{"compound": "orthorhombic LaFeO3", "space_group": "Pnma", "system": "start: r²SCAN", "method": "spin-polarised G0W0@r²SCAN", "energy separation from the CBM up to the lowest empty d state in one-shot GW on r2SCAN [eV]": 0.00}
{"compound": "pyrophanite (MnO3Ti)", "system": "start: r²SCAN", "method": "spin-polarised G0W0@r²SCAN", "energy separation from the CBM up to the lowest empty d state in one-shot GW on r2SCAN [eV]": 0.00}
{"compound": "Mg2O3V", "space_group": "P-3m1", "system": "start: r²SCAN", "method": "spin-polarised G0W0@r²SCAN", "energy separation from the CBM up to the lowest empty d state in one-shot GW on r2SCAN [eV]": 0.98}
{"compound": "MgVO3", "space_group": "Cmcm", "system": "start: r²SCAN", "method": "spin-polarised G0W0@r²SCAN", "energy separation from the CBM up to the lowest empty d state in one-shot GW on r2SCAN [eV]": 0.00}
{"compound": "CrFeMgO4", "space_group": "Imma", "system": "start: r²SCAN", "method": "spin-polarised G0W0@r²SCAN", "energy separation from the CBM up to the lowest empty d state in one-shot GW on r2SCAN [eV]": 0.00}